Compound; Space group; Theory; Volume [Å³ per atom]
tetragonal WTiO4; I4_1md; DFT (r2SCAN); 10.9